DFT results

crystal  symmetry  case  method  remark  result
HgIn4P4S  R3m  (11-20) surface, ending in HgIn4P4S over HgIn4P4S, from the bulk band edges  HSE06 hybrid DFT  -  ionisation energy 5.69 eV
GaAs  -  migration of the zirconium interstitial, zinc-blende, q=+1, unpaired electrons: 3  RPA+ on HSE06's orbitals  If the spin changes on the way, to 1 unpaired electrons, the barrier in r2SCAN could be as low as 1.26 eV  barrier to long-range migration in 3D 2.17 eV